Calculated properties

Cr$_2$W$_3$ in P4/mmm, (101)-oriented surface, d$_{slab}$ = 11.9 Å by HSEsol => magnetic moment per atom 0.34 Bohr magnetons per atom
Fe$_2$GaMn in Immm by r2SCAN => magnetic moment per atom 2.12 Bohr magnetons per atom
Al$_5$Co$_4$Pd in P4/mmm, (101)-oriented surface, d$_{slab}$ = 8.3 Å by BEEF-vdW => magnetic moment per atom 0.26 Bohr magnetons per atom
Ta2VO6 in P42/mnm, (100) surface, 4.8 Å film by r2SCAN+rVV10 (remark: not the ground state) => magnetic moment per atom 0.33 Bohr magnetons per atom
InNp$_2$Pt$_2$ in P4/mbm, (100)-oriented surface, d$_{slab}$ = 11.4 Å by PBEsol => magnetic moment per atom 1.52 Bohr magnetons per atom
As$_2$CoO$_6$ in P$\bar{3}$1m, (10$\bar{1}$1)-oriented surface, d$_{slab}$ = 6.1 Å by HISS (remark: not the ground state) => magnetic moment per atom 0.33 Bohr magnetons per atom
CGa$_2$Ti$_6$ in Fm$\bar{3}$m by mBEEF => magnetic moment per atom 0.36 Bohr magnetons per atom
NiS$_4$Ta$_2$ in P$\bar{3}$m1, isolated sheet, 2L by HSE06+D3(BJ) => magnetic moment per atom 0.25 Bohr magnetons per atom